{"compound": "Ge vacancy near the GeO₂/Ge(001) interface", "system": "7.9 Å on the Ge side of interface 1, site bonded to 4 Ge atoms", "method": "TASK", "remark": "one site in one model; not converged with the cell's size; the same calculation in HSE06 missed its lab check", "effective correlation energy U_eff at charge state 0 [eV]": 0.41, "effective correlation energy U_eff at charge state -1 [eV]": 0.21, "effective correlation energy U_eff at charge state -2 [eV]": 0.45}
{"compound": "amorphous In-Ga-Zn-O (In:Ga:Zn = 3:1:1)", "system": "Ga atom (bonded to 5 O; 2.66 Å from the defect) at interstitial H (charge -1; as a hydroxyl; nearest metals Ga at 2.6 Å, Ga at 2.7 Å, In at 2.7 Å, In at 2.8 Å and In at 3.2 Å)", "method": "r2SCAN meta-GGA", "remark": "not checked against measurements; a learned potential made the glass; metals trap two of the electrons, and in HSE06 such forms are almost never as stable as charge +1; without the cell's charged background, about 0.2 eV higher per unit of positive charge; with the core hole its sign may differ", "initial-state Ga 1s core-level binding energy shift relative to the Ga average in the defect-free film [eV]": 0.02, "ΔE_B(Ga 1s, initial state) with respect to the same site in the defect-free cell [eV]": 0.12}
{"compound": "the gas-phase dissociative ionization e⁻ + Ti(tBu)(OMe)3 → Ti(OMe)3 + tBu⁺ + 2 e⁻", "method": "B2GP-PLYP-D3(BJ)//ωB97X-D3(BJ)", "remark": "not checked against measurements", "thermodynamic energy threshold E_thr at 0 K [eV]": 8.92}
{"compound": "HfZrO4", "space_group": "Pc", "system": "F on O's site next to Y on Hf's site, an ordered alloy, in its lowest form at each charge", "method": "HSE06 hybrid DFT", "remark": "not checked against measurements", "relaxation volume in charge state 0 [Å3]": 6.8, "dE_f/dε for biaxial strain in the (001) plane, tension positive, q = 0 [meV/%]": -114, "strain coefficient of the formation energy for uniaxial stress along [100], tension positive, charge state q = 0 [meV/%]": -38}
{"compound": "the reaction Al(N(CH3)2)3* → Al(N(CH3)2)2* + N(CH3)2* on Al-terminated θ-CuAl2(001) precovered with 2.2 acac per nm²", "system": "1.83 nm² cell, acac: acetylacetonate", "method": "harmonic transition-state theory on r²SCAN+rVV10//rev-vdW-DF2", "remark": "the same calculation in rev-vdW-DF2 missed its lab check on clean surfaces' barriers; the surface itself rearranges; the layer rearranges into a higher form than its reference, and a lower one may exist; the layer has a lower arrangement that the search missed; may be too fast, as any rise to the separated fragments isn't counted", "log10 k_fwd (s⁻¹) at 200 °C": -3.6, "log10 k_fwd (s⁻¹) at 300 °C": -0.7, "log10 k_fwd (s⁻¹) at 400 °C": 1.4}
{"compound": "Ta2N", "space_group": "P-31m", "system": "Ar trapped at a vacancy of N, the lowest of the inequivalent N sites, Ar next to 4 Ta and 2 N, host Ta displaced off the lattice sites, including the vacancy's formation, Ar taken from Ar gas, removed N referred to the pure element", "method": "r²SCAN+rVV10 on rescaled r²SCAN geometries", "remark": "not checked against measurements", "E_sol (no ZPE) [eV]": 13.97, "ZPE-corrected solution energy (ZPE from r2SCAN) [eV]": 14.02}
{"compound": "hydrogen interstitial close to the amorphous La₂O₃/amorphous HfO₂ interface", "system": "within amorphous HfO₂, 5.2 Å off interface 1, attached to 1 O in charge state q = +1, to 3 Hf in charge state q = -1", "method": "HSE06 hybrid DFT", "remark": "one site in one model; a metastable level; the H stays a proton, with its electrons on the stack's own atoms; this method missed its lab check", "E(0/-1) − E_V, with E_V of amorphous La₂O₃ [eV]": 1.20, "trap depth below the conduction band of amorphous La₂O₃, 0/-1 transition [eV]": 3.53, "E(0/-1) − E_V, with E_V of amorphous HfO₂ [eV]": 1.87, "trap depth below the conduction band of amorphous HfO₂, 0/-1 transition [eV]": 3.68}
{"compound": "alpha-Al₂O₃", "space_group": "R-3c", "system": "lanthanum substitutional on aluminum complexed with a lanthanum substitutional on aluminum, lowest-energy configuration for each charge state", "method": "HSE06 hybrid DFT", "remark": "the supercell may bias an open shell's anisotropy; not checked against measurements", "lowest principal value of the force dipole tensor at defect charge q = +1, Fermi level at the top of the valence band (positive when it dilates the crystal) [eV]": 43.3, "intermediate principal double-force moment of the defect (elastic dipole, positive = expansive), charge +1, Fermi level at the top of the valence band [eV]": 59.7, "largest principal elastic dipole component, q = +1, Fermi level referenced to and set at the VBM (positive sign for lattice dilation) [eV]": 67.5}
{"compound": "5-atom niobium cluster on the (0001) surface of titanium", "system": "most stable flat-lying geometry", "method": "DFT (PBEsol)", "remark": "the program warned about an electronic state; the slab's magnetism may be an artefact", "r_min(Nb-Nb) within the cluster [Å]": 2.65, "minimum distance to surface Ti atoms [Å]": 2.53, "Hirshfeld net spin population N↑ − N↓ of the cluster [Bohr magnetons]": 0.0, "cluster adhesion energy referenced to the unrelaxed gas-phase cluster in its supported shape (positive means bound) [eV]": 19.99}
{"compound": "4-atom titanium nucleus on the clean NiAl(110) surface", "system": "most favorable stacked or standing-up configuration", "method": "r²SCAN+rVV10", "r_min(Ti-Ti) within the cluster [Å]": 2.59, "minimum distance to surface Ni atoms [Å]": 2.43, "Bader net charge on the supported cluster (positive = electron-deficient) [e]": 1.93, "Hirshfeld net spin population N↑ − N↓ of the cluster [Bohr magnetons]": 3.8, "cluster adhesion energy referenced to the unrelaxed gas-phase cluster in its supported shape (positive means bound) [eV]": 8.93}
{"compound": "anatase TiO₂(001) ALD starting surface with 4.7 terminal hydroxyls (OH) per nm²", "system": "reaction O-Ti(OtBu)3* + H2O → O-Ti(OH)(OtBu)2* + tBuOH (co-reactant's ligand exchange; following O-H* + Ti(OtBu)4 → O-Ti(OtBu)3* + tBuOH; the grafted Ti is bonded to one O and one OH of the surface), surface cell area 1.28 nm²", "method": "HSE06-D3(BJ)//r²SCAN+rVV10", "remark": "r2SCAN+rVV10 missed its lab check on barriers; the path ends above the lowest product, and the step's own rise may be far lower", "overall barrier height, largest energy difference between any state and a later, higher one, counting desorption [eV]": 1.07}
{"compound": "otherwise Cl-covered Ge(001)-2×1", "system": "reaction SnCl2(g) → SnCl2* (addition to dangling bonds; the Sn atom bridges the two sites) at the two atoms of one dimer (bare Ge and bare Ge), 2.56 nm² cell", "method": "rev-vdW-DF2//r²SCAN+rVV10", "remark": "not checked against measurements", "energy change on going from the separated reactants to the product [eV]": -0.51}
{"compound": "Al2O3 on GaN(0001)", "system": "N atom (bonded to 3 Ga at 1.84 to 1.87 Å; 2.0 Å from the defect's centre; 4.2 Å into the GaN from the interface at the Ga face (0001) of GaN) at a Ga vacancy (charge +2; spin moment 1 μB; 3.4 Å into the GaN from the interface at the Ga face (0001) of GaN) in a stack", "method": "PBEsol ΔSCF on HSE06 geometries", "remark": "atoms' shifts narrowly missed their lab check; one small model of the interface; the glass has partly ordered; includes a wider rearrangement of the stack; atoms move off their sites; not converged with the cell's size", "initial-state term of the N 1s XPS chemical shift, measured from the mean peak position within the GaN layer of the defect-free model [eV]": -1.04}
{"compound": "gaseous CrBr", "system": "name: chromium monobromide", "method": "G0W0@ωB97X-D3(BJ)//ωB97X-D3(BJ)", "remark": "not checked against measurements", "ionisation energy of occupied level 1, counted from the highest, degenerate levels grouped [eV]": 8.2, "ionisation energy of occupied level 2, counted from the highest, degenerate levels grouped [eV]": 8.5, "ionisation energy of occupied level 3, counted from the highest, degenerate levels grouped [eV]": 9.1, "ionisation energy of occupied level 4, counted from the highest, degenerate levels grouped [eV]": 9.6, "ionisation energy of occupied level 5, counted from the highest, degenerate levels grouped [eV]": 10.2, "ionisation energy of occupied level 6, counted from the highest, degenerate levels grouped [eV]": 10.5}
{"compound": "substrate-free HfO₂ film with a thickness of 8 cation layers, cut parallel to the (101) plane of the polar Pca21 crystal", "system": "c-axis polarization, 3 HCl added to each side of the slab, in-plane cell area 36 Å²", "method": "PBEsol on r²SCAN+rVV10 geometries", "remark": "not checked against measurements; includes the effect of the field from its faces' net charge; the bare film is only metastable; it may have no barrier to the lower form; only metastable", "energy of adsorption on the initially bare film, per HCl (negative when energetically favoured) [eV]": -1.415}
{"compound": "amorphous In-Ga-Zn-O (In:Ga:Zn = 10:1:1)", "system": "O atom (bonded to 4 In; 3.26 Å from the defect) at interstitial H (charge +1; as a hydroxyl; nearest metals In at 2.5 Å, In at 2.6 Å, In at 2.6 Å, In at 2.8 Å and In at 3.1 Å)", "method": "HSE06 on r²SCAN geometries", "remark": "such values missed their lab check; a learned potential made the glass; includes a lasting rearrangement of the glass", "¹⁷O C_Q [MHz]": 4.41}